1. Ta<sub>5</sub>WCo<sub>4</sub> in P4/mmm, No. 123, under 3 GPa: hybrid DFT (HSE06) volume 14.3 Å³ per atom
2. CuInSnS4 in Imma: MACE-MPA-0 (machine-learned potential) volume 21.3 Å³ per atom
3. MnGa<sub>2</sub>Al<sub>6</sub> in P-62m, No. 189: DFT (r2SCAN) volume 15.4 Å³ per atom
4. Sn<sub>6</sub>SSe<sub>4</sub>Te in P3m1, No. 156: PET-OMat-S (machine-learned potential) volume 28.3 Å³ per atom